Simulation summary

elemental silicon-I, (Pt_Si–Te_Si) defect complex, charge 0, atom: Si with 1 Pt at 2.31 Å and 3 Si at 2.32 to 2.33 Å, 2.3 Å from the defect by PBEsol ΔSCF on r²SCAN geometries (remark: such values missed their lab check; the ground state's spin is unsure; one k-point can split like atoms by about 0.3 eV; the frozen core may make Si's shifts 10 to 20% too large) -> Si 2p XPS chemical shift relative to the defect-free host -0.68 eV
GaN(10-10) (bare), band of the C-H stretch of CH3 bonded to N (one mode per cell) at the reacting site after the step Hf(NMe2)4 → Hf(NMe2)3* + NMe2*, A_cell = 1.0 nm² by r²SCAN+rVV10 (remark: the product may have lower forms) -> bond length averaged over the stretching bonds 1.092 Å, Cartesian IFC between the bonded atoms in the bond direction 29.7 eV/Å²
Si–Si scission by aqueous NH4⁺/HF2⁻ in Si(SiH3)3-SiH3 (Si cluster model), 3 additional explicit water molecules, 1 M preassociated etchant, direct pathway without adduct formation by ωB97M-V/SMD//B3LYP-D4 (remark: this method missed its lab check; the change with temperature is unreliable) -> Gibbs energy of activation at 80 °C taken as the largest increase from the reactants or any preceding minimum 145.3 kJ/mol, log10 of the per-bond transition state theory rate in s⁻¹ at 80 °C with 1 M preformed etchant complex -8.6
Si0.5Ge0.5(100)-(2×1), with one H on each dimer atom, etch step (*Ge)(*Si)(*SiH)GeF + HF(g) + H2O(g) → (*Ge)(*SiH)GeF2 + *SiH + H2O(g) (HF breaking the Ge-Si back bond, with H2O as the proton's relay), at the Ge that starts bonded to F at 1.77, Si at 2.40, Si at 2.47 and Ge at 2.44 Å, whose 2.40 Å bond breaks, 1.22 nm² cell by r²SCAN+rVV10 (remark: one random arrangement of the alloy) -> difference in outward supercell dipole between the transition state and the starting surface (TS minus surface) 0.10 e Å, Hirshfeld atomic charge q(Si) of the reacting atom at the TS -0.06 e, Hirshfeld atomic charge q(Ge) of the reacting atom at the TS 0.28 e, Hirshfeld atomic charge q(F) of the reacting atom at the TS -0.20 e, Hirshfeld atomic charge q(O) of the reacting atom at the TS -0.12 e, post-reaction outward dipole of the simulation cell minus that of the pre-reaction surface (any gas-phase product excluded) -0.16 e Å
quartz (silicon(IV) oxide) (P3221), (S_O–Sn_Si) defect complex, charge +3, spin 1/2, about C1 symmetry, nucleus: O with 1 S at 1.55 Å and 1 Si at 1.74 Å, 1.55 Å from the atom with the most spin by r²SCAN on HSE06 geometries -> ¹⁷O quadrupole coupling constant -8.32 MHz, atomic spin population (Voronoi partitioning) 0.149 electrons
reaction OH* → H* + O* on Ru/Si-terminated CsCl-type RuSi(110) precovered with 13.4 O per nm², lateral cell area: 0.97 nm² by rev-vdW-DF2 (remark: this method missed its lab check on clean surfaces' barriers; the surface itself rearranges; the layer rearranges into a lower form than its reference; the layer has a lower arrangement that the search missed; the barrier may be too high, as the path starts above the reactants' lowest state; counts from the reactant's rearranged layer; the top may be too high, as its layer is in a higher form than the reactant's; may include a further rebuilding of the surface) -> activation energy (Ea) relative to the adsorbed reactant state 1.88 eV
surface reaction AlH(CH3)2(ads) → Al(CH3)2(ads) + H(ads) on Al/Ir-terminated IrAl(110) with 15.6 Ir adatoms per nm², lateral cell area: 1.02 nm² by harmonic transition-state theory on RPBE//rev-vdW-DF2 (remark: an adsorbed state may be short-lived) -> base-10 logarithm of the per-site reverse rate constant in s⁻¹ at 300 °C and unit coverages 8.9
m-hafnium(IV) oxide, (Ba_Hf–F_i) defect complex, most stable geometry for each charge state by DFT-HSE06 (remark: not checked against measurements) -> E_f(strained) − E_f(unstrained) for q = -1 at EF = E_VBM, hydrostatic ΔV/V0 = -1.5% 363 meV, E_f(strained) − E_f(unstrained) for q = -1 at EF = E_VBM, hydrostatic ΔV/V0 = +1.5% -361 meV, formation energy at -2% (001) biaxial strain relative to the unstrained crystal, charge state -1, Fermi level at the valence band maximum 930 meV, formation energy at +2% (001) biaxial strain relative to the unstrained crystal, charge state -1, Fermi level at the valence band maximum -917 meV, change in defect formation energy at -1% strain under uniaxial stress along [100], charge state -1, Fermi level at the VBM 118 meV, change in defect formation energy at +1% strain under uniaxial stress along [100], charge state -1, Fermi level at the VBM -134 meV